At the r2SCAN+rVV10 level, TiTa2Al9 in C2/m (remark: doubtful: it includes the strain energy of another functional's geometry) shows a formation energy of -0.4 eV per atom. According to LDA, the (1 1 0) facet of zinc-blende SiGe in F-43m (slab thickness 4.0 Å, H-passivated) has an electron affinity of 3.1 eV. According to GGA-PBEsol, HgZn₂SeTe₂ in P3m1 has a lowest optical phonon at the zone centre (negative if imaginary) of 22.52 cm⁻¹. According to GGA-PBEsol, a S_Br center in RbSn₂AsBr₂ in P-6m2 (1/8 substitution) (remark: doubtful: the moment doesn't fit the electron count, so bands are partly filled on this k-mesh) has a net spin moment of the cell of 0.651 μB and a largest spin moment on one atom of 0.038 μB. At the rev-vdW-DF2 level, a neutral V_Cr center in MoCrTe₄ in P-6m2 (24-atom host supercell) shows a mean outward shift of the defect site's first shell of neighbours of 0.019 Å and a largest shift of a host atom of 0.147 Å. According to GGA-PBE, a neutral As interstitial in GaAs in I-4m2 (under -3% of biaxial strain in the (001) plane, 32-atom cell, As-rich) (remark: doubtful: it includes the strain energy of another functional's geometry) has a formation energy of 4.1 eV. According to HSE06@PBE, the (1 1 0) facet of GeSiO₄ in C222₁ (15.2 Å thick film) has a calculated smallest direct gap of 5.872 eV. According to r²SCAN, the (0001) surface of NaMo3Se3 in P63/m (11.2 Å film) (remark: doubtful: it includes the strain energy of another functional's geometry) has a surface energy of 1.0 J/m². At the r²SCAN level, a neutral Si_Zr center in scheelite-type ZrSiO₄ (24-atom host supercell) shows a mean outward shift of the defect site's first shell of neighbours of -0.054 Å and a largest shift of a host atom of 0.373 Å. At the GGA-PBEsol level, a thin film exposing the (010) face of TiMo (thickness ≈ 9 Å, indexed as {110} in the underlying cubic cell, Cu substituted for the outermost Ti) shows a mean distance to the nearest neighbour of 2.544 Å, a height between the outermost atoms of 6.544 Å and a distance from a replaced site to the nearest atom of the rest of the film of 2.598 Å. According to GGA-PBEsol, tetragonal BaWO₄ has a shear modulus (Hill average) of 25.36 GPa, a Young's modulus (Hill average) of 67.07 GPa, an elastic constant C11 of 98.09 GPa, an elastic constant C12 of 58.35 GPa, an elastic constant C13 of 43.93 GPa and an elastic constant C33 of 83.37 GPa. At the GGA-PBEsol level, the (1 1 0) facet of CsCl-type RuSi in Pm-3m (12.4 Å thick film) shows a surface energy of 1.9 J/m².